DFT results

Compound & System & Method & Remark & Net p spin on the atom (in its PAW sphere) [electrons] \\
\hline
monoclinic HfO₂ & Al(Hf)–Nb(Hf) pair, charge +1, spin 1/2, about C1 symmetry, nucleus: O with 1 Al at 1.84 Å and 2 Hf at 2.04 to 2.14 Å, 2.65 Å from the atom with the most spin & HSE06 & a lower, rearranged state exists & 0.036 \\